DFT results

skutterudite ThPt4Ge12, neutral vacant germanium site, 34-atom cell; DFT (PBEsol); density of states within about 0.4 eV of the Fermi level 0.406 states/eV per atom
monoclinic TiZrS4 (space group C2/c, No. 15); rev-vdW-DF2; onset of strong absorption (10 per μm) 1.056 eV; reflectance at 589 nm 48.30 %; refractive index at 589 nm 2.744; extinction coefficient at 589 nm 2.686; refractive index at 193 nm 1.666; extinction coefficient at 193 nm 1.837
orthorhombic HfZr3N2 (space group Amm2, No. 38), (010) surface, 11.4 Å film; HSEsol; calculated band gap 0.00 eV
rhombohedral In4GaAl3Sb8 (space group R3m, No. 160), substitutional silicon impurity at the indium site (site 1 of 2), 1 in 8; hybrid DFT (HSE06); calculated widest gap near the Fermi level 0.430 eV; calculated gap between filled and empty levels 0.000 eV